First-principles data

With r²SCAN+rVV10, we obtain for a free-standing (001) film of 6 cation layers cut from tetragonal (P42/nmc) HfO2 (indexed on a 3.6 × 3.6 × 5.2 Å cell, with 1 HCl taken up on each face per 25 Å² cell) (remark: not checked against measurements; the film left that phase as it relaxed, and what it became depends on the search; sensitive to the arrangement of H) a magnitude of the difference between its faces' vacuum levels of 0.23 eV.